{"formula": "Nb3Ni2", "sg": "P63/mmc", "case": "on the lattice of Nb3Pt2", "xc": "HISS", "computed band-gap energy [eV]": 0.00}
{"formula": "carbon diselenide", "sg": "#136", "case": "at 1 GPa", "xc": "HISS", "computed band-gap energy [eV]": 2.97}